Calculated properties

Task: estimate the r2SCAN+rVV10 result for Ni2Mn2O5(OH)3 in P1.
Answer: volume 8 Å³/atom